{"compound": "Ta10Nb3", "space_group": "P-1", "system": "neutral Ta vacancy (next to 8 Ta), 26-atom cell", "method": "DFT-r2SCAN", "density of states N(E) averaged over approximately E_F ± 0.4 eV [states/eV per atom]": 1.194}
{"compound": "(112̄0) YHfPt₄Ga₂ surface", "space_group": "P6̄m2", "system": "4.3 Å slab", "method": "DFT-r2SCAN", "surface energy per unit area [J/m2]": 1.57}
{"compound": "Ba2Au4AlGe3", "space_group": "P-4m2", "method": "DFT-PBEsol", "heat of formation [eV atom⁻¹]": -0.57}
{"compound": "(112̄0) BaPd₂Ge surface", "space_group": "R3̄m", "system": "13.1 Å slab", "method": "DFT-PBEsol", "density of states N(E) averaged over approximately E_F ± 0.2 eV [states/eV per atom]": 0.563}
{"compound": "YTi₂Co₂", "space_group": "I4/mmm", "system": "Ni substitutional on Co (NiCo), 1 out of 10", "method": "DFT-r2SCAN", "a-axis lattice constant [Å]": 4.150, "lattice constant c [Å]": 9.739, "⟨d⟩ from the doped site to its 5 NNs [Å]": 2.446, "per-atom volume change ΔV/V_0 [%]": 0.219}
{"compound": "(001) BaPdZn₂ surface", "space_group": "Cmcm", "system": "3.8 Å slab", "method": "DFT-PBEsol", "surface energy per unit area [J/m2]": 0.77}
{"compound": "CrNi₁₄Ga", "space_group": "P4/mmm", "system": "neutral missing Ni atom (VNi) (site 3 of 5), 32-atom supercell, referenced to the pure elements", "method": "DFT-PBEsol", "E_form [eV]": 1.89}
{"compound": "Cs3KS2", "space_group": "P-4m2", "system": "Bi substituting for S, 1 in 8", "method": "DFT-HSE06", "calculated largest energy gap near the Fermi level [eV]": 0.952, "calculated energy gap between occupied and unoccupied states [eV]": 0.952, "net μ_spin per cell [μB]": 1}
{"compound": "TaNiGe", "space_group": "Pnma", "method": "r2SCAN+rVV10", "average volume per atom [Å^3/atom]": 13.9}
{"compound": "SiSnBi", "space_group": "Cm", "method": "DFT-PBEsol", "G_H [GPa]": 24.53, "polycrystalline Young's modulus (Hill) [GPa]": 62.72, "ν_VRH": 0.278, "v_L (polycrystal) [km s⁻¹]": 3.151, "aggregate shear-wave velocity V_S [km s⁻¹]": 1.746, "θ_D from the mean sound velocity [K]": 199.5}
{"compound": "RuCo₂CuAl₄", "space_group": "I4/mmm", "method": "DFT-PBEsol", "average volume per atom [Å^3/atom]": 12.1}
{"compound": "Mg3AuAg2", "space_group": "P4/mmm", "method": "PET-OMAD-S (machine-learned potential)", "bulk modulus [GPa]": 72}
{"compound": "PtIn₂", "space_group": "Fm3̄m", "method": "PBEsol+SOC", "density of states N(E) averaged over approximately E_F ± 0.4 eV [states/eV per atom]": 0.395}
{"compound": "Sr2CaCu2", "space_group": "P4/mbm", "system": "neutral Cu vacancy, 30-atom cell, from the pure elements", "method": "MACE-MPA-0 (machine-learned potential)", "E_form [eV]": 0.37}
{"compound": "InGa₂Al₃P₆", "space_group": "C2", "method": "DFT-r2SCAN", "calculated E_g [eV]": 1.91}
{"compound": "(112̄0) Ti₂Se₃ surface", "space_group": "R3̄c", "system": "12.5 Å slab", "method": "r2SCAN+D3(BJ)-ATM", "density of states N(E) averaged over approximately E_F ± 0.2 eV [states/eV per atom]": 0.633}
{"compound": "(110) Ag₃Cu₇ surface", "space_group": "P4/mmm", "system": "4.0 Å slab", "method": "DFT-HSE06", "remark": "doubtful", "density of states N(E) averaged over approximately E_F ± 0.2 eV [states/eV per atom]": 0.232}
{"compound": "ScNi4Cu", "space_group": "F-43m", "system": "neutral Sc-on-Cu antisite, 24-atom cell", "method": "DFT-HSE06", "density of states N(E) averaged over approximately E_F ± 0.4 eV [states/eV per atom]": 0.523}
{"compound": "Ti₃Ta₂Nb₂N₇", "space_group": "Cm", "system": "neutral missing N atom (VN) (next to 3 Nb, 2 Ta and 1 Ti), supercell size: 42 atoms", "method": "DFT-PBEsol", "density of states N(E) averaged over approximately E_F ± 0.4 eV [states/eV per atom]": 0.502}
{"compound": "LaAu₅", "space_group": "P6/mmm", "system": "Ta substitutional on La (TaLa), 1 out of 6", "method": "DFT-HSE06", "remark": "doubtful: it includes the strain energy of another functional's geometry", "substitution energy E_sub [eV]": 5.06}
{"compound": "RuCuAl4", "space_group": "I4/mmm", "system": "neutral Al-on-Ru antisite, 24-atom cell", "method": "DFT-r2SCAN", "density of states N(E) averaged over approximately E_F ± 0.4 eV [states/eV per atom]": 0.359}
{"compound": "(010) InAuAs₂ surface", "space_group": "C2/m", "system": "5.5 Å slab", "method": "r2SCAN+SOC", "workfunction [eV]": 3.93}
{"compound": "TiMoC", "system": "slab model of the (112̄0) surface, thickness ~8 Å, Zr replacing the outermost Ti atoms", "method": "DFT-r2SCAN", "density of states N(E) averaged over approximately E_F ± 0.2 eV [states/eV per atom]": 0.671}
{"compound": "Ge₂SeTe", "space_group": "Pmc2₁", "system": "freestanding sheet, 2 layers thick", "method": "GW (G0W0 from r2SCAN)", "remark": "doubtful: the cells may differ in a second way, such as a distortion that only some of them made, so their differences needn't come from the stated change", "calculated E_g [eV]": 0.89}